First-principles data

Within GGA-PBEsol, CsVCl6 (R-3m) is found to have a mean electron effective mass of 0.98 m_e.

Within r²SCAN, Cs2Rb2KCuP2 (#166) is found to have a mean electron effective mass of 0.26 m_e.

tetragonal scheelite bismuth vanadium tetraoxide (#88) ((001) in-plane biaxial strain of -0.8%) was studied in r2SCAN+SOC, where its mean electron effective mass equals 1.14 m_e.

Within GGA-PBEsol, a nanosheet of indium tribromide (InBr3) is found to have a mean electron effective mass of 0.58 m_e.

C4H12P10S8 (#2) (P = 2 GPa) was studied in N12, where its mean electron effective mass equals 1.42 m_e.

Within N12-SX, LiICl2 (#194) (P = 0.5 GPa) is found to have a mean electron effective mass of 0.55 m_e.

BaSrCuAsO (#2) was studied in GGA-PBEsol, where its mean electron effective mass equals 0.70 m_e.

Within r2SCAN+D3(BJ), C2H8MgN2O4S2 (#14) is found to have a mean electron effective mass of 0.84 m_e.

SrPb5Te6 (#12) ((001) in-plane biaxial strain of -3%) was studied in GGA-PBEsol, where its mean electron effective mass equals 0.13 m_e.

BaPb2P2O8 (#160) was studied in LDA, where its mean electron effective mass equals 0.74 m_e.

Within r²SCAN, YHf2NbO8 (#119) (remark: doubtful: the result may have an error that comes from the set-up or the analysis) is found to have a mean electron effective mass of 0.98 m_e.

MgSc2SiS6 (#148) was studied in r²SCAN, where its mean electron effective mass equals 0.81 m_e.

Within GGA-PBEsol, CsK3S2 (Fmmm) is found to have a mean electron effective mass of 0.36 m_e.

Within GGA-PBEsol, In2SiO5 (#62) (fixed Y2SiO5 cell) is found to have a mean electron effective mass of 0.27 m_e.

Within HISS, C6H4S4 (P21/c) (at 4.5 GPa) is found to have a mean electron effective mass of 0.98 m_e.

InGa4P2As3 (#44) (-3% [010] uniaxial strain) was studied in SG4, where its mean electron effective mass equals 0.05 m_e.

Within GGA-PBEsol, ZnMgSe2 (Cm) (Cm order) is found to have a mean electron effective mass of 0.14 m_e.

GaPbIO6 (#149) was studied in GGA-PBEsol, where its mean electron effective mass equals 0.47 m_e.

Rb2K2CdBi2 (#166) ((10-10) in-plane biaxial strain of +1%) was studied in r²SCAN, where its mean electron effective mass equals 0.20 m_e.

Within HSE, Cs2LiRhF6 (#164) (-1% [11-20] uniaxial strain) (remark: doubtful) is found to have a mean electron effective mass of 5.85 m_e.

Within r²SCAN, Ga6PAs5 (#5) (+3% [100] uniaxial strain) is found to have a mean electron effective mass of 0.06 m_e.

Within revTPSS, Cs2InSb (#11) (uniaxial strain ∥ [010]: +1%, transverse dimensions constant) (remark: doubtful) is found to have a mean electron effective mass of 1.01 m_e.

Within HSE, chalcopyrite cadmium silicon diphosphide (+1.5% biaxial (001) strain at constant perpendicular cell length) is found to have a mean electron effective mass of 0.34 m_e.

Within GGA-PBEsol, wolframite-type indium orthovanadate ((100) in-plane biaxial strain of +2%) (remark: doubtful) is found to have a mean electron effective mass of 2.27 m_e.

Sr3CaS4 (#123) was studied in GGA-PBEsol (remark: doubtful), where its mean electron effective mass equals 0.41 m_e.

CsScH2P2O8 (#14) (+4.5% [100] uniaxial strain) was studied in TASK, where its mean electron effective mass equals 5.51 m_e.

In8P7Sb (P-4m2) was studied in LDA (remark: doubtful: the gap is so narrow that the bands may be inverted), where its mean electron effective mass equals 0.02 m_e.

Within TASK, KAgC2N2 (#166) (uniaxial strain ∥ [1-100]: -3%, transverse dimensions constant) (remark: doubtful) is found to have a mean electron effective mass of 0.97 m_e.

CsHgScF6 (#149) (fixed CsHgGaF6 cell) was studied in GGA-PBEsol, where its mean electron effective mass equals 0.88 m_e.

neon (Ne) (#229) ((001) in-plane biaxial strain of +2%) was studied in TASK, where its mean electron effective mass equals 0.77 m_e. As measured, unstrained Ne (solid, Fm-3m) has an electron mass of 0.5 m_e (from Wannier series of Xe impurity, impurity exciton spectra).

K5AuCl4 (#12) was studied in revTPSS, where its mean electron effective mass equals 0.85 m_e.

Sc2CF2 (#164) was studied in LDA+SOC, where its mean electron effective mass equals 0.58 m_e.